DFT results

PBEsol run on InGaAl6Sb8 [Cm] finished: volume per atom = 29.9 Å³/atom
HSE06 run on Ga7P6As [Cm], Se_P defect (site 1 of 6), 1 out of 12 (remark: doubtful: it includes the strain energy of another functional's geometry) finished: substitutional energy = 0.96 eV
PBEsol run on Hf3Ge2 (hafnium germanide) [P4/mbm], (101) facet, 8.1-Å-thick slab finished: electronic density of states near the Fermi level (within about 0.2 eV) = 0.800 states/eV per atom
PET-MAD-S 1.6 (machine-learned potential) run on intermetallic Pd4CuIn(100) slab [C2/m], 12.5-Å-thick slab finished: surface energy γ = 1.67 J/m2
r2SCAN+SOC run on B1 indium monoselenide finished: electronic density of states near the Fermi level (within about 0.2 eV) = 0.487 states/eV per atom, Fermi-surface average of v_F = 8.412 10⁵ m/s
PBEsol+DMFT run on copper(III) oxide [Cmmm], V_Cu⁰ defect (site 2 of 3), 30 atoms/cell finished: largest paramagnetic-state d-shell local moment at long times = 0.301 Bohr magnetons, maximum instantaneous local moment of a d shell = 1.011 Bohr magnetons
DD-r2SCANH run on Sr2AlBiO6 (strontium aluminum bismuth oxide) [I4/m], V_O⁰ defect (6-fold site), 30 atoms/cell (remark: doubtful) finished: theoretical largest energy gap near the Fermi level = 1.645 eV
r2SCAN run on ordered AgTe0.5SSe0.5(010) slab [Cmc21], 8.4-Å-thick slab finished: surface energy γ = 0.09 J/m2